{"compound": "Y2BiIrO8", "space_group": "Cmmm, No. 65", "method": "r²SCAN", "incompressibility [GPa]": 159}
{"compound": "YPdCuSi2", "space_group": "I-4m2", "method": "r²SCAN", "incompressibility [GPa]": 134}
{"compound": "C10H15N3O8", "space_group": "P1, No. 1", "method": "r2SCAN+rVV10", "incompressibility [GPa]": 25}
{"compound": "Sr2La4Sn3O2", "space_group": "I4/mmm, No. 139", "method": "r²SCAN", "incompressibility [GPa]": 53}
{"compound": "Sc5AsTe5", "space_group": "C2/m, No. 12", "method": "r2SCAN+rVV10", "incompressibility [GPa]": 61}
{"compound": "FePd2Ag", "space_group": "P4/mmm, No. 123", "method": "r²SCAN", "incompressibility [GPa]": 150}
{"compound": "Sr4CuAg3", "space_group": "Pmm2, No. 25", "method": "r²SCAN", "incompressibility [GPa]": 30}
{"compound": "La2RhPd", "space_group": "P21/m", "method": "r²SCAN", "incompressibility [GPa]": 74}
{"compound": "BaTb2Te4", "space_group": "Pnma, No. 62", "method": "r2SCAN+rVV10", "incompressibility [GPa]": 44}
{"compound": "SrCu9Si4", "space_group": "I4/mcm, No. 140", "method": "r²SCAN", "incompressibility [GPa]": 136}
{"compound": "CaMgOS", "space_group": "Pca21, No. 29", "method": "r²SCAN", "incompressibility [GPa]": 76}
{"compound": "KRhF6", "space_group": "R-3, No. 148", "method": "r²SCAN", "incompressibility [GPa]": 20}
{"compound": "Hg2Ni2OF6", "space_group": "Fd-3m, No. 227", "method": "r2SCAN+U", "incompressibility [GPa]": 118}
{"compound": "MoIr7", "space_group": "Fm-3m, No. 225", "method": "r²SCAN", "incompressibility [GPa]": 369}
{"compound": "Sr3CdIrO6", "space_group": "R-3c, No. 167", "method": "r²SCAN", "incompressibility [GPa]": 116}
{"compound": "Na3Ir(NO2)6", "space_group": "R-3m, No. 166", "method": "r²SCAN", "incompressibility [GPa]": 38}
{"compound": "MgRh3B2", "space_group": "P6/mmm, No. 191", "method": "r²SCAN", "incompressibility [GPa]": 218}
{"compound": "triclinic BiNiO3", "method": "r2SCAN+U", "incompressibility [GPa]": 126}
{"compound": "Ti2Ni2In", "space_group": "P4/mbm", "method": "r²SCAN", "incompressibility [GPa]": 151}
{"compound": "Mn4O3F5", "space_group": "Imm2, No. 44", "method": "r2SCAN+U", "incompressibility [GPa]": 125}
{"compound": "CoRhPd", "space_group": "Cmcm, No. 63", "method": "r²SCAN", "incompressibility [GPa]": 207}
{"compound": "CaCu3Ga2Ru2O12", "space_group": "C2/m, No. 12", "method": "r²SCAN", "incompressibility [GPa]": 215}
{"compound": "monoclinic KCrF3", "method": "r2SCAN+U", "incompressibility [GPa]": 55}
{"compound": "Pd5Bi", "space_group": "Cmmm, No. 65", "method": "r²SCAN", "incompressibility [GPa]": 156}
{"compound": "LaScNi2", "space_group": "Amm2, No. 38", "method": "r²SCAN", "incompressibility [GPa]": 72}
{"compound": "Ba2GeS4", "space_group": "P21/m, No. 11", "method": "r2SCAN+rVV10", "incompressibility [GPa]": 35}
{"compound": "Ta2Mn3Ru", "space_group": "P63/mmc, No. 194", "method": "r²SCAN", "incompressibility [GPa]": 177}
{"compound": "Sc2Zn3In", "space_group": "Fmmm, No. 69", "method": "r²SCAN", "incompressibility [GPa]": 82}
{"compound": "Ba5Au2O8", "space_group": "I4/mmm", "method": "r²SCAN", "incompressibility [GPa]": 89}
{"compound": "V3PdCu", "space_group": "I4mm, No. 107", "method": "r²SCAN", "incompressibility [GPa]": 159}
{"compound": "Y3Ni6Al2", "space_group": "Im-3m, No. 229", "method": "r²SCAN", "incompressibility [GPa]": 110}
{"compound": "Zr2BBi", "space_group": "P63/mmc, No. 194", "method": "r²SCAN", "incompressibility [GPa]": 112}